Simulation summary

rock salt aluminum nitride(001) slab, d_slab = 10.1 Å by r2SCAN → ⟨dNN⟩ 2.006 angstrom, film thickness (nucleus to nucleus) 8.151 angstrom, minimum nearest-neighbour distance 1.991 angstrom
Al2Ti4CN(10-10) slab (P-3m1, trigonal), d_slab = 7.8 Å by PBEsol → ⟨dNN⟩ 2.211 angstrom, film thickness (nucleus to nucleus) 6.896 angstrom, minimum nearest-neighbour distance 2.012 angstrom
VCsBr3(11-20) slab (P63/mmc, hexagonal), d_slab = 11.2 Å by PBEsol (remark: not the ground state) → ⟨dNN⟩ 2.777 angstrom, film thickness (nucleus to nucleus) 10.90 angstrom, minimum nearest-neighbour distance 2.553 angstrom
ScLa3(0001) slab (P63/mmc, hexagonal), d_slab = 11.3 Å by LDA → ⟨dNN⟩ 3.335 angstrom, film thickness (nucleus to nucleus) 8.418 angstrom, minimum nearest-neighbour distance 3.326 angstrom
Zr3Si2, (100) film, about 11 Å thick, with C for the outermost Si by PBE → ⟨dNN⟩ 2.422 angstrom, z_max − z_min of the atomic positions 9.127 angstrom, nearest-neighbour distance from a substitution site to the rest of the slab 1.964 angstrom
FeRu(110) slab (Pm-3m, cubic), d_slab = 10.5 Å by PBE → ⟨dNN⟩ 2.527 angstrom, film thickness (nucleus to nucleus) 8.604 angstrom, minimum nearest-neighbour distance 2.468 angstrom
Ni5Ba2Ge4(100) slab (C2/m, monoclinic), d_slab = 16.2 Å by PBEsol → ⟨dNN⟩ 2.482 angstrom, film thickness (nucleus to nucleus) 14.58 angstrom, minimum nearest-neighbour distance 2.264 angstrom
NiFe2Ru(110) slab (P4/mmm, tetragonal), d_slab = 6.3 Å by PBE → ⟨dNN⟩ 2.473 angstrom, film thickness (nucleus to nucleus) 4.332 angstrom, minimum nearest-neighbour distance 2.404 angstrom
Zn2CaSb2(10-11) slab (P-3m1, trigonal), d_slab = 3.5 Å by PBE → ⟨dNN⟩ 2.787 angstrom, film thickness (nucleus to nucleus) 0.952 angstrom, minimum nearest-neighbour distance 2.681 angstrom
ZrHfCN(11-20) slab (P3m1, trigonal), d_slab = 9.6 Å by PBEsol → ⟨dNN⟩ 2.181 angstrom, film thickness (nucleus to nucleus) 7.957 angstrom, minimum nearest-neighbour distance 2.077 angstrom
PdTe2 (palladium ditelluride), (10-10) slab, thickness ≈ 10 Å, Se substituted for the outermost Te by PBEsol → ⟨dNN⟩ 2.603 angstrom, z_max − z_min of the atomic positions 8.626 angstrom, nearest-neighbour distance from a substitution site to the rest of the slab 2.542 angstrom
Hf2SSeTe2 (Pm, monoclinic), two-dimensional (2D) nanosheet, 2 monolayers by PBE+D3(BJ) → ⟨dNN⟩ 2.668 angstrom, z_max − z_min of the atomic positions 9.767 angstrom, avg. interlayer spacing 6.354 angstrom
zinc-blende InSb (F-43m), (110) surface, 9.1 Å film by LDA → ⟨dNN⟩ 2.782 angstrom, film thickness (nucleus to nucleus) 7.459 angstrom, minimum nearest-neighbour distance 2.770 angstrom
GaScMgO4(11-20) slab (R3m, rhombohedral), d_slab = 8.2 Å by PBEsol → ⟨dNN⟩ 1.934 angstrom, film thickness (nucleus to nucleus) 6.942 angstrom, minimum nearest-neighbour distance 1.833 angstrom
Al2AsSb(11-20) slab (R3m, rhombohedral), d_slab = 4.2 Å by r2SCAN → ⟨dNN⟩ 2.453 angstrom, film thickness (nucleus to nucleus) 2.895 angstrom, minimum nearest-neighbour distance 2.388 angstrom
RuWO4(100) slab (P-421m, tetragonal), d_slab = 7.1 Å by PBEsol → ⟨dNN⟩ 1.881 angstrom, film thickness (nucleus to nucleus) 7.202 angstrom, minimum nearest-neighbour distance 1.812 angstrom
Au (gold), (111) slab, thickness ≈ 13 Å, Al substituted for the outermost Au by PBEsol → ⟨dNN⟩ 2.673 angstrom, z_max − z_min of the atomic positions 11.20 angstrom, nearest-neighbour distance from a substitution site to the rest of the slab 2.478 angstrom
Ca2Sb(100) slab (I4/mmm, tetragonal), d_slab = 9.4 Å by PBEsol → ⟨dNN⟩ 3.119 angstrom, film thickness (nucleus to nucleus) 7.949 angstrom, minimum nearest-neighbour distance 2.964 angstrom
PdHfSi, (001) slab, thickness ≈ 11 Å, Ni substituted for the outermost Si by PBEsol → ⟨dNN⟩ 2.498 angstrom, z_max − z_min of the atomic positions 9.829 angstrom, nearest-neighbour distance from a substitution site to the rest of the slab 2.532 angstrom
Si3C2Ge (C2221), (110) surface, 9.1 Å film by PBEsol → ⟨dNN⟩ 2.006 angstrom, film thickness (nucleus to nucleus) 8.770 angstrom, minimum nearest-neighbour distance 1.886 angstrom
Ga2O3 (gallia), (100) slab, thickness ≈ 12 Å, Al substituted for the outermost Ga by PBE → ⟨dNN⟩ 1.875 angstrom, z_max − z_min of the atomic positions 9.971 angstrom, nearest-neighbour distance from a substitution site to the rest of the slab 1.821 angstrom
Hf4C3N(11-20) slab (R-3m, rhombohedral), d_slab = 8.2 Å by PBE → ⟨dNN⟩ 2.211 angstrom, film thickness (nucleus to nucleus) 6.497 angstrom, minimum nearest-neighbour distance 2.167 angstrom
Ca2BaF6(010) slab (Immm, orthorhombic), d_slab = 5.8 Å by PBE → ⟨dNN⟩ 2.382 angstrom, film thickness (nucleus to nucleus) 4.944 angstrom, minimum nearest-neighbour distance 2.217 angstrom
Ge5C(100) slab (Imm2, orthorhombic), d_slab = 3.8 Å by PBE → ⟨dNN⟩ 2.093 angstrom, film thickness (nucleus to nucleus) 3.044 angstrom, minimum nearest-neighbour distance 1.907 angstrom